DFT results

When trigonal LaYCu$_{2}$O$_{4}$ [P$\bar{3}$m1] is calculated with SevenNet-l3i5 (machine-learned potential), the lowest optical phonon at the zone centre (negative if imaginary) is 34.86 cm⁻¹.
When tetragonal Ca$_{2}$MgAg$_{4}$In$_{3}$ [P$\bar{4}$m2] is calculated with PET-MAD-S 1.6 (machine-learned potential), the lowest optical phonon at the zone centre (negative if imaginary) is 43.61 cm⁻¹.